Computed values

Bi$_2$Ca$_3$I$_6$ in R$\bar{3}$m | r2SCAN+rVV10 | magnetization M 0.00 μB/atom
Fe$_8$Ge$_3$O$_{16}$ in P1 | r2SCAN+U | heat of formation -1.70 eV atom⁻¹
MnCoS$_2$ in R$\bar{3}$m | r²SCAN | mean atomic volume 16.0 Å³ per atom
NiZrSi in P$\bar{6}$2m | r²SCAN | modulus of rigidity 79 GPa | E-modulus 204 GPa